| Formula | System | Method | Remark | log₁₀(k_−1/s⁻¹), reverse step, per site with θ = 1 for each reacting adsorbate, T = 300 °C |
|---|---|---|---|---|
| CNH2* → NH2* + C* on Si-terminated tetragonal MoSi2(112) | - | harmonic transition-state theory on r²SCAN+rVV10//rev-vdW-DF2 | the same calculation in rev-vdW-DF2 missed its lab check on barriers; the surface itself rearranges | -1.3 |
| *TiCl4 + *SiH3 → *TiCl3 + *SiH3Cl on Si-terminated C54-type TiSi2(111) | - | harmonic transition-state theory on rev-vdW-DF2 | this method missed its lab check on barriers; a pose with a barely broken bond is lower; further bonds break past the saddle | 9.5 |
| transfer of one hydrogen atom from adsorbed CHNH to the Mo/N-terminated β-Mo2N(001) surface to leave adsorbed CNH | - | harmonic transition-state theory on RPBE//rev-vdW-DF2 | the program warned about an electronic state | 8.2 |
| reaction HCOOH* + F* → HCOO* + HF* on the Ir(111) surface | - | harmonic transition-state theory on r²SCAN+rVV10//rev-vdW-DF2 | the same calculation in rev-vdW-DF2 missed its lab check on barriers | 7.1 |
| MoHO2I* dissociation to MoO2I* + H* at the (110) surface of molybdenum | - | harmonic transition-state theory on r²SCAN+rVV10//rev-vdW-DF2 | the same calculation in rev-vdW-DF2 missed its lab check on barriers; a bond is so stretched that an adsorbate may be little more than its pieces | 7.5 |
| reaction Ir(C2H4)2(Cp)* + H* → Ir(C2H4)2* + CpH* on Si-terminated IrSi(011) (axes b < a < c) | - | harmonic transition-state theory on rev-vdW-DF2 | this method missed its lab check on barriers; the path may rise further; only an estimate, as no saddle converged | -15.2 |
| surface reaction Ni(TMEDA)Cl2(ads) + AlCl3(ads) → Ni(TMEDA)Cl(ads) + AlCl4(ads) on NiAl(110) with Al/Ni termination | tmeda: tetramethylethylenediamine | harmonic transition-state theory on RPBE//rev-vdW-DF2 | the path may rise further; only an estimate, as no saddle converged; further bonds break past the saddle | 1.5 |
| loss of one O atom from adsorbed CH3CH(O)CHN(CH2)CH2 to the surface, forming CH3CHCHN(CH2)CH2* and O*, on Si-terminated NiSi2(111) | - | harmonic transition-state theory on optB88-vdW//rev-vdW-DF2 | the same calculation in rev-vdW-DF2 missed its lab check on barriers; a lower minimum than the products' lies just after the saddle | 4.1 |
| reaction O2* → 2 O* on Ru(0001) precovered with 1.3 dmbd per nm² | 1.59 nm² cell, dmbd: 2,3-dimethylbutadiene | harmonic transition-state theory on rev-vdW-DF2 | this method missed its lab check on clean surfaces' barriers | -20.4 |
| reaction Sc(cyclo[CCHCHCHCH])* → Sc* + cyclo[CCHCHCHCH]* on Al/Sc-terminated Al3Sc(111) precovered with 10.3 N per nm² | lateral cell area: 1.16 nm² | harmonic transition-state theory on optB88-vdW//rev-vdW-DF2 | the same calculation in rev-vdW-DF2 missed its lab check on clean surfaces' barriers; the surface itself rearranges; the barrier may be far too high, as the path may not begin at the reactant's lowest pose; the saddle has no imaginary mode on a rigid slab; the layer rearranges into a higher form than its reference, and a lower one may exist; may include a further rebuilding of the surface | 2.2 |
| loss of one H atom from adsorbed CH2N to the surface, forming HCN* and H*, on Si-terminated NbSi2(10-12) | - | harmonic transition-state theory on optB88-vdW//rev-vdW-DF2 | the same calculation in rev-vdW-DF2 missed its lab check on barriers | 2.5 |
| fragmentation of adsorbed RuH(PF3)2 into RuH(PF3) and PF3 adspecies on Al-terminated RuAl(100) | - | harmonic transition-state theory on r²SCAN+rVV10//rev-vdW-DF2 | the same calculation in rev-vdW-DF2 missed its lab check on barriers; an adsorbate has partly split; only an estimate, as no saddle converged | -0.1 |
| formation of adsorbed CH4 from Ti(CH3)* and H*, leaving Ti*, on N/Ti-terminated TiN(100) | - | harmonic transition-state theory on r²SCAN+rVV10//rev-vdW-DF2 | the same calculation in rev-vdW-DF2 missed its lab check on barriers; the saddle is only one stage's, and another may be higher; DFT didn't follow the whole path | 11.7 |
| surface reaction CuH(ads) → Cu(ads) + H(ads) on Al-terminated θ-CuAl2(001) | - | harmonic transition-state theory on RPBE//rev-vdW-DF2 | the surface itself rearranges; a lower minimum than the products' lies just after the saddle | 11.8 |
| splitting of adsorbed Ta(NH)Cl4 into adsorbed Ta(NH)Cl3 and one chlorine adatom on the nitrogen-terminated (10-11) plane of epsilon-phase TaN | - | harmonic transition-state theory on r²SCAN+rVV10//rev-vdW-DF2 | the same calculation in rev-vdW-DF2 missed its lab check on barriers; the path may not begin at the reactant's pose | 0.3 |
| the reaction Ti(N(CH3)2)2* → Ti(CH3NCH2)(N(CH3)2)* + H* on Al-terminated Al3Ti(110) | - | harmonic transition-state theory on rev-vdW-DF2 | this method missed its lab check on barriers; the program warned about an electronic state; the barrier may be too low, as DFT didn't follow the whole path | 10.5 |
| decomposition of the HCl adsorbate to Cl and H adatoms on mixed Hf/N-terminated HfN(100) | - | harmonic transition-state theory on r²SCAN+rVV10//rev-vdW-DF2 | the same calculation in rev-vdW-DF2 missed its lab check on barriers; the program warned about an electronic state; probably too high; no saddle, as the path falls straight to the products; a reactant or product has no intact minimum | -11.3 |
| I2* cracking to 2 atomic I* on a RhAl(110) slab with an Al/Rh mixed termination | - | harmonic transition-state theory on optB88-vdW//rev-vdW-DF2 | the same calculation in rev-vdW-DF2 missed its lab check on barriers; no saddle, as the path falls straight to the products; a reactant or product has no intact minimum | 3.6 |
| reaction cyclo[CH(Si)CHCHCHCH]* → (Cp)* + Si* on Ni-terminated δ-Ni2Si(100) (axes b < a < c) | - | harmonic transition-state theory on optB88-vdW//rev-vdW-DF2 | the same calculation in rev-vdW-DF2 missed its lab check on barriers; the surface itself rearranges | 8.7 |
| dissociation of adsorbed SiCl2 into adsorbed SiCl and Cl on Co/Si-terminated CoSi(100) with 10.2 preadsorbed O atoms per nm² | lateral cell area: 1.17 nm² | harmonic transition-state theory on optB88-vdW//rev-vdW-DF2 | the same calculation in rev-vdW-DF2 missed its lab check on clean surfaces' barriers; the surface itself rearranges; the layer rearranges into a lower form than its reference; an adsorbed state may be short-lived; the layer has a lower arrangement that the search missed; the saddle has no imaginary mode on a rigid slab; may include a further rebuilding of the surface; may be too fast, as any rise to the separated fragments isn't counted | 6.1 |
| AlHF* dissociation to AlF* + H* at the (111) surface of rhodium | - | harmonic transition-state theory on r²SCAN+rVV10//rev-vdW-DF2 | the same calculation in rev-vdW-DF2 missed its lab check on barriers; the slab's lower magnetic state isn't used | 12.8 |
| the reaction CCNC* → C2* + CN* on Al/Co-terminated CoAl(110) | - | harmonic transition-state theory on RPBE//rev-vdW-DF2 | the program warned about an electronic state | 1.8 |
| the reaction CH2* → CH* + H* on Si-terminated TaSi2(10-12) | - | harmonic transition-state theory on RPBE//rev-vdW-DF2 | - | 7.3 |
| the reaction Al(CH3)3I* → Al(CH3)2I* + CH3* on Cu(111) | - | harmonic transition-state theory on rev-vdW-DF2 | this method missed its lab check on barriers | 3.3 |
| surface reaction CH3C(O)CHCCH2* → CH3CCHCCH2* + O* on the Si-terminated PtSi(011) surface (axes b < a < c) | - | harmonic transition-state theory on r²SCAN+rVV10//rev-vdW-DF2 | the same calculation in rev-vdW-DF2 missed its lab check on barriers; the surface itself rearranges | -1.8 |
| surface scission of the Ni–CH3N(CH2)CH2CH2N(CH3)CH3 bond, Ni(CH3N(CH2)CH2CH2N(CH3)CH3)* → Ni* + CH3N(CH2)CH2CH2N(CH3)CH3*, on NiSi(111) with mixed Ni/Si termination | - | harmonic transition-state theory on RPBE//rev-vdW-DF2 | the surface itself rearranges; a lower minimum than the products' lies just after the saddle | 11.1 |
| reaction Ti(N(CH3)2)2Cl2* + Al(N(CH3)2)2* → Al(N(CH3)2)2Cl* + Ti(N(CH3)2)2Cl* on Al-terminated γ-TiAl(110) | - | harmonic transition-state theory on rev-vdW-DF2 | this method missed its lab check on barriers; close to its periodic image, so may depend on the cell's size | 7.0 |
| the reaction SiH(CH3)3* → Si(CH3)3* + H* on W(110) | - | harmonic transition-state theory on r²SCAN+rVV10//rev-vdW-DF2 | the same calculation in rev-vdW-DF2 missed its lab check on barriers; it probably has a faster way to split; no saddle was found on the path; a reactant or product has no intact minimum | 3.0 |
| MoOCl4(a) + Si(a) → MoOCl3(a) + SiCl(a) on Mo5Si3(110) (Si-terminated) | - | harmonic transition-state theory on RPBE//rev-vdW-DF2 | a bond is so stretched that an adsorbate may be little more than its pieces | -4.7 |
| reaction Rh(Me-amd)(CO)2* → Rh(CO)2* + Me-amd* on Si-terminated MnP-type RhSi(011) (axes b < a < c) | Me-amd: N,N'-dimethylacetamidinate | harmonic transition-state theory on optB88-vdW//rev-vdW-DF2 | the same calculation in rev-vdW-DF2 missed its lab check on barriers; a lower minimum than the products' lies just after the saddle; no saddle, as the path falls straight to the products | 5.7 |
| reaction TiBr4* + SiH3* → TiBr3* + SiH3Br* on Si-terminated TiSi(210) (axes b < c < a) | - | harmonic transition-state theory on RPBE//rev-vdW-DF2 | - | 3.5 |